Simulation summary

At the DFT (PBEsol) level, Mo self-diffusion along the Σ3 (112)[1-10] symmetric tilt grain boundary in bcc Mo (remark: the same calculation in r2SCAN missed its lab check) shows a migration barrier of the Mo vacancy (along [1-10]) of 1.26 eV, a migration barrier of the Mo vacancy (along [11-1]) of 1.05 eV and a migration barrier of the Mo self-interstitial (along [11-1]) of 0.00 eV.
At the DFT (PBEsol) level, Mo self-diffusion along the coincidence interface of Mo(110) with Si-terminated 3C-SiC(111) (6:5 lattice match, 19.5° rotation, strains of 2.3% and 0.2% in SiC) (remark: the same calculation in r2SCAN missed its lab check; an idealized interface) shows a migration barrier of the Mo vacancy (along [-111]) of 1.61 eV, a migration barrier of the Mo vacancy (along [1-12]) of 2.06 eV, a migration barrier of the Mo self-interstitial (along [-111]) of 0.40 eV and a migration barrier of the Mo self-interstitial (along [1-12]) of 0.51 eV.